First-principles data

Compound, Symmetry, Theory, Bulk modulus [GPa]
S7 Sc5, C2/m, DFT-r2SCAN, 90
Cu4 Mn1 Se4, I-42m, r²SCAN+rVV10, 72
Al8 Fe4 Sc1, I4/mmm, DFT-r2SCAN, 123
Sc8 Te1, I4/mmm, DFT-PBEsol, 61